| crystal | space group | case | theory | remark | result |
|---|---|---|---|---|---|
| RaSc2O4 | P21 | - | derived from HSE06, and from the study of self-trapping (r2SCAN, with the carrier's self-interaction removed), with any spin-orbit correction | - | calculated separation of the self-trapped hole level from the CBM (any SOC correction included in the gap) 3.28 eV |
| MgCoGa2 | Pnma | - | r2SCAN meta-GGA | - | magnetization M 0.0 μB/atom |
| TlCaN(001) surface | P4/nmm | - | r2SCAN meta-GGA | - | surface energy per unit area 0.5 J/m^2 |
| Ba3Pt7Ag8(11-20) surface | P-62m | - | r2SCAN meta-GGA | - | surface energy per unit area 1.1 J/m^2 |
| SrZr(PO4)2(021) surface | P-1 | - | r2SCAN meta-GGA | perhaps lowered by a distortion | surface energy per unit area 0.8 J/m^2 |
| MgCoGe | P4/nmm | (001) surface, sites: 1 | RPA, on RPBE's structures | - | carbon adsorption energy in the random phase approximation 2.93 eV; CH3 adsorption energy (RPA) 0.64 eV; ΔE_C* − ΔE_CH3* at the RPA level 2.28 eV |
| Ni2SiP5 | C2/m | He at an interstitial site | r2SCAN meta-GGA | - | He binding energy (one added atom) -0.19 eV; effective volume of one added helium atom 0.9 Å³; change in total cell magnetisation on addition of one helium atom 0.00 Bohr magnetons |
| HgCd3Zn2Te2Se4 | P-4m2 | neutral Cd vacancy, Cd-rich | r2SCAN+rVV10 | - | ΔE_f 2.7 eV |
| LiY2Mg10Si | P4/nmm | - | r2SCAN meta-GGA | - | enthalpy of formation -0.1 eV/atom |
| Ir6Pt2B8IBr2 | P-1 | (001) surface | r2SCAN meta-GGA | - | work function φ 5.6 eV |
| molybdenum trioxide(110) surface | P212121 | - | r2SCAN+U | perhaps lowered by a distortion | surface energy per unit area 0.4 J/m^2 |
| Pb2CdZnBr8 | I-4 | - | r2SCAN+rVV10 | - | shear modulus μ 6 GPa; elastic modulus 16 GPa |
| HfPtGe | P63mc | - | r2SCAN meta-GGA | - | magnetization M 0.0 μB/atom |
| silver bifluoride(210) surface | Pa-3 | - | r2SCAN meta-GGA | - | surface energy per unit area 0.2 J/m^2 |
| CoRuAlSi | Pmmm | - | r2SCAN meta-GGA | - | shear modulus μ 119 GPa; elastic modulus 303 GPa |
| NaLi3Cd2In4S10 | P21 | (001) surface | r2SCAN+rVV10 | - | surface energy per unit area 0.5 J/m^2 |